Simulation summary

MACE-MPA-0+D3(BJ) (machine-learned potential) run on Li3O4Sb (P-43m) finished: softest optical mode frequency at q = 0 (negative if unstable) = -133.3 cm⁻¹